Ga3AlIn2N6 (space group P31m) by PBEsol => mean electron mass 0.14 electron masses
Cu2CdTiTe4 (space group No. 121), [110] axis strained uniaxially by -1% by PBE (remark: doubtful: the gap is so narrow that the bands may be inverted) => mean electron mass 0.76 electron masses
AlBNAs (space group P-6m2), -0.5% biaxial strain in the (0001) plane by SCAN => mean electron mass 0.25 electron masses
Ba2TiSnO6 (space group No. 38) by r2SCAN => mean electron mass 0.44 electron masses
Cs4CdNi3F12 (space group R-3m), +2.4% biaxial strain in the (0001) plane by r2SCAN (remark: doubtful) => mean electron mass 6.61 electron masses
AlBN2 (space group No. 156) by LAK => mean electron mass 0.51 electron masses
LaYNb2O8 (space group No. 3), -0.75% biaxial strain parallel to (100) by PBEsol => mean electron mass 1.72 electron masses
Ag2P2S3Te3 (space group Cm) by PBE+D3(BJ) (remark: doubtful: the gap is so narrow that the bands may be inverted) => mean electron mass 0.22 electron masses
BiSbSeTe2, nanosheet by PBEsol => mean electron mass 0.09 electron masses
PbCaZrTiO6 (space group No. 216) by PW91 => mean electron mass 0.67 electron masses
rock-salt LiCl, external pressure of 4.5 GPa by LDA => mean electron mass 0.40 electron masses
ordered PbZr0.5Ti0.5O3 (space group No. 25), (001) in-plane biaxial strain of -2.25%, no out-of-plane cell relaxation by SCAN (remark: doubtful) => mean electron mass 1.07 electron masses
SnGe3Se4 (space group Pm), +2% uniaxial strain along [100], other dimensions held by r2SCAN (remark: doubtful) => mean electron mass 0.24 electron masses
LaScB2O6 (space group No. 148), [11-20] axis strained uniaxially by +0.75% by PBEsol (remark: doubtful) => mean electron mass 2.94 electron masses
Li2NbBiO6 (space group R3) by mBJ => mean electron mass 1.06 electron masses
Sr2BiTaO6 (space group Pmm2), at 6 GPa by LDA (remark: doubtful) => mean electron mass 1.23 electron masses
InGaAl4N6 (space group No. 8) by PBEsol => mean electron mass 0.24 electron masses
ordered CaZr0.5Ti0.5O3 (space group No. 25) by PBEsol+U (remark: doubtful: it relaxed to a cell whose proportions differ from the given one's by over 8%) => mean electron mass 0.80 electron masses
ordered Ge0.5Si0.5O2 (space group No. 7) by LDA => mean electron mass 0.52 electron masses
K2AgSbBr6 (space group No. 225) by PBEsol => mean electron mass 0.26 electron masses
In2GeSiO7 (space group No. 8) by r2SCAN => mean electron mass 0.32 electron masses
LiScO2 (space group No. 62) by PBEsol => mean electron mass 1.29 electron masses
TlYS2 (space group No. 166) by RPBE => mean electron mass 1.06 electron masses
2H-WSe2 (space group P63/mmc) by vdW-DF-C09 => mean electron mass 0.48 electron masses
MgCdZn2S4 (space group P3m1) by r2SCAN => mean electron mass 0.20 electron masses
ordered AlP0.5As0.5 (space group No. 160) by LDA => mean electron mass 0.33 electron masses
Cs2CuScCl6 (space group No. 164), -1% biaxial strain parallel to (11-20) by PBEsol => mean electron mass 1.44 electron masses
ordered In0.5Sc0.5N (space group No. 156) by PW91 => mean electron mass 0.20 electron masses
ordered BiIn0.5Ga0.5O3 (space group No. 187), external pressure of 6 GPa by WC => mean electron mass 0.38 electron masses
Y3GaO6 (space group No. 146) by PBEsol => mean electron mass 0.44 electron masses
KYHf2O6 (space group No. 38) by PBEsol (remark: doubtful) => mean electron mass 1.26 electron masses
HfSn2SiO8 (space group No. 6) by PBEsol => mean electron mass 0.31 electron masses